DFT results

crystal & symmetry & functional & remark & result \\
\hline
monoclinic Ni$_{5}$Co$_{5}$Cu & Cm & r²SCAN & doubtful: it includes the strain energy of another functional's geometry & formation energy referenced to the C2/m phases of Ni$_{5}$Cu$_{6}$ and Ni$_{5}$Co$_{6}$ 15.14 meV atom⁻¹ \\
tetragonal YSc$_{2}$Pd$_{3}$ & P4/mmm & SevenNet-0 (machine-learned potential) & - & lowest optical phonon frequency at Γ (imaginary shown as negative) 50.67 cm-1 \\